Q: What does r2SCAN+rVV10//rev-vdW-DF2 give for the reaction Ti(N(CH3)2)2Cl2* → Ti(CH3NCH2)(N(CH3)2)Cl2* + H* on Al-terminated γ-TiAl(110) precovered with 7.3 Cl per nm² (in-plane cell area 1.37 nm²) (remark: the same calculation in rev-vdW-DF2 missed its lab check on clean surfaces' barriers; the layer has a lower arrangement that the search missed; the barrier may be too high, as the path starts above the reactants' lowest state; the surface itself rearranges; counts from the reactant's rearranged layer; the top may be too high, as its layer is in a higher form than the reactant's; the search may have missed a lower arrangement of the layer; may include a further rebuilding of the surface; the layer is metastable; the barrier may be too low, as DFT didn't follow the whole path; any barrier to entering the layer is left out; the slab's lower magnetic state isn't used)?
A: The transition-state energy referenced to the vapor-phase reactant is -0.10 eV.

Q: What does optB88-vdW//rev-vdW-DF2 give for the reaction HCHO* → CH2* + O* on Mo(110) precovered with 2.3 (EtCp) per nm² (1.75 nm² cell) (remark: the same calculation in rev-vdW-DF2 missed its lab check on clean surfaces' barriers; any barrier to entering the layer is left out)?
A: The transition-state energy referenced to the vapor-phase reactant is -1.85 eV.

Q: What does optB88-vdW//rev-vdW-DF2 give for the reaction Ni(tmeda)Cl2* → NiCl2* + tmeda* on Ni/Si-terminated NiSi(111) precovered with 3.9 I per nm² (1.54 nm² cell, tmeda: tetramethylethylenediamine) (remark: the same calculation in rev-vdW-DF2 missed its lab check on clean surfaces' barriers; the path may rise further; any barrier to entering the layer is left out; only an estimate, as no saddle converged)?
A: The transition-state energy referenced to the vapor-phase reactant is -1.44 eV.

Q: What does rev-vdW-DF2 give for the reaction chd* → cyclo[CH2CHCHCHCHCH]* + H* on Ru(0001) precovered with 1.9 (MeCp) per nm² (1.59 nm² cell, chd: 1,3-cyclohexadiene) (remark: this method missed its lab check on clean surfaces' barriers; any barrier to entering the layer is left out)?
A: The transition-state energy referenced to the vapor-phase reactant is -1.88 eV.

Q: What does rev-vdW-DF2 give for the reaction (CH3)2NNH2* → N(CH3)2* + NH2* on Ir(111) precovered with 1.9 (MeCp) per nm² (1.61 nm² cell) (remark: this method missed its lab check on clean surfaces' barriers; any barrier to entering the layer is left out)?
A: The transition-state energy referenced to the vapor-phase reactant is -1.07 eV.

Task: estimate the RPBE//rev-vdW-DF2 result for the reaction SiH3Cl* → SiH2Cl* + H* on Si-terminated TaSi2(10-12) precovered with 9.2 Cl per nm² (1.53 nm² cell) (remark: the layer has a lower arrangement that the search missed; the barrier may be too high, as the path starts above the reactants' lowest state; the surface itself rearranges; counts from the reactant's rearranged layer; the top may be too high, as its layer is in a higher form than the reactant's; may include a further rebuilding of the surface; the layer is metastable).
Answer: transition-state energy referenced to the vapor-phase reactant 2.66 eV

Q: What does r2SCAN+rVV10//rev-vdW-DF2 give for the reaction CH4* → CH3* + H* on Si-terminated MnP-type RhSi(011) (axes b < a < c) precovered with 8.8 CH3 per nm² (1.58 nm² cell) (remark: the same calculation in rev-vdW-DF2 missed its lab check on clean surfaces' barriers; the layer has a lower arrangement that the search missed; the barrier may be too high, as the path starts above the reactants' lowest state; counts from the reactant's rearranged layer; the top may be too high, as its layer is in a higher form than the reactant's; the search may have missed a lower arrangement of the layer; the barrier may be too low, as DFT didn't follow the whole path)?
A: The transition-state energy referenced to the vapor-phase reactant is 1.86 eV and the transition-state energy relative to that on the clean surface, both referenced to the gas phase is 0.91 eV.

Task: estimate the RPBE//rev-vdW-DF2 result for the reaction Cu(P(CH3)3)(Cp)* → Cu(cyclo[CCHCHCHCH])(P(CH3)3)* + H* on Al-terminated θ-CuAl2(001) precovered with 3.3 (Cp) per nm² (in-plane cell area 1.83 nm²) (remark: the surface itself rearranges; the layer rearranges into a higher form than its reference, and a lower one may exist; the search may have missed a lower arrangement of the layer; any barrier to entering the layer is left out).
Answer: transition-state energy referenced to the vapor-phase reactant 2.79 eV

Task: estimate the RPBE//rev-vdW-DF2 result for the reaction AlH(CH3)2* → AlH(CH3)* + CH3* on Al-terminated RuAl(100) precovered with 11.2 CO per nm² (1.07 nm² cell) (remark: the layer rearranges into a higher form than its reference, and a lower one may exist; the barrier may be too low, as DFT didn't follow the whole path).
Answer: transition-state energy referenced to the vapor-phase reactant 3.36 eV

Q: What does optB88-vdW//rev-vdW-DF2 give for the reaction WBr5* → WBr4* + Br* on Si-terminated tetragonal WSi2(112) precovered with 7.2 H per nm² (1.24 nm² cell) (remark: the same calculation in rev-vdW-DF2 missed its lab check on clean surfaces' barriers; the layer rearranges into a higher form than its reference, and a lower one may exist; any barrier to entering the layer is left out)?
A: The transition-state energy referenced to the vapor-phase reactant is -1.75 eV.

Q: What does optB88-vdW//rev-vdW-DF2 give for the reaction Rh(cod)(Cp)* → Rh(cod)* + (Cp)* on Rh(111) precovered with 1.3 (Cp) per nm² (1.57 nm² cell, cod: 1,5-cyclooctadiene) (remark: the same calculation in rev-vdW-DF2 missed its lab check on clean surfaces' barriers; the path may rise further; any barrier to entering the layer is left out; only an estimate, as no saddle converged)?
A: The transition-state energy referenced to the vapor-phase reactant is -0.64 eV.

Q: What does RPBE//rev-vdW-DF2 give for the reaction Ti(N(CH3)2)2Cl2* → Ti(N(CH3)2)Cl2* + N(CH3)2* on Si-terminated C54-TiSi2(111) precovered with 7.3 CH3 per nm² (in-plane cell area 1.36 nm²) (remark: the layer has a lower arrangement that the search missed; the surface itself rearranges; counts from the reactant's rearranged layer; the top may be too high, as its layer is in a higher form than the reactant's; may include a further rebuilding of the surface; a lower path, on which other bonds change too, may exist)?
A: The transition-state energy referenced to the vapor-phase reactant is 6.13 eV.